| Formula | Method | Remark | Result |
|---|---|---|---|
| Ibam SiSe2(010) on R-3m CuFeO2(01-12) | r2SCAN+rVV10 | - | work of separation 0.33 J/m2; minimum interfacial distance 2.91 Å; interface dipole potential -0.49 eV |
| Pmc21 AlGaN2(100) [wurtzite (11-20)] on Cmcm InPO4(011) | r2SCAN+rVV10 with HSE06 band edges | - | valence band step from InPO4 to AlGaN2 1.18 eV; conduction band step from InPO4 to AlGaN2 1.04 eV |
| RhSi/Si(110) interface, with interfacial P | r²SCAN | - | interfacial energy γ 0.99 J/m2 |
| Pnma ZrGe(010) on Pnma TiSi(110) | r2SCAN+rVV10 | - | work of separation 2.32 J/m2; minimum interfacial distance 2.41 Å; contact potential difference Φ(ZrGe) − Φ(TiSi) -0.55 eV |
| film of La(111) [Fm-3m] on WS2(0001) [P63/mmc] | r2SCAN+rVV10 | this method failed a lab check: work of separation | work of separation 1.20 J/m2 |
| PtO2(010) [Pnnm]/CaPdF6(12-32) [R-3] heterostructure | r2SCAN+rVV10 with HSE06 band edges | - | valence band step from CaPdF6 to PtO2 2.12 eV; conduction band step from CaPdF6 to PtO2 -0.20 eV |
| β-AlGaO3/β-AlxIn1−xGaO3 (x = 0.5) interface, pseudomorphic on β-Ga2O3(010) | a dielectric-dependent hybrid + spin-orbit coupling | - | conduction band step from β-AlGaO3 to β-Al0.5In0.5GaO3 -1.190 eV; computed E_g(β-AlGaO3) 6.116 eV; computed E_g(β-Al0.5In0.5GaO3) 4.691 eV |
| film of RuO2(110) [P42/mnm] on ZrSe2(0001) [P-3m1] | r2SCAN+rVV10 | - | minimum interfacial distance 2.85 Å; interface dipole potential 0.15 eV |